Computed values

Within r2SCAN+rVV10, a slab model of the orthorhombic Pca21 ZrO₂ (101) surface (free-standing, 5 cation layers) (polar along c, both faces bare) (remark: not checked against measurements; it may have no barrier to the lower form; only metastable) is found to have a normalised mid-film polar displacement δ/δ_bulk along the bulk displacement direction of 75 %, a mid-film cation–anion polar displacement (in-plane magnitude) of 0.254 Å and a relative cation–anion displacement at the centre of the film (positive for cations shifted towards the positive surface) of 0.076 Å. a free-standing (0001) film of 6 cation layers cut from wurtzite (P63mc) ZnO (2×2 cell, with 3 × (Cl⁻ added on the positive face and H⁺ added on the negative face) per 36 Å² cell) was studied in r2SCAN+rVV10 (remark: not checked against measurements), where its normalised mid-film polar displacement δ/δ_bulk along the bulk displacement direction equals 115 %, its mid-film cation–anion polar displacement (in-plane magnitude) equals 0.000 Å and its relative cation–anion displacement at the centre of the film (positive for cations shifted towards the positive surface) equals 0.716 Å.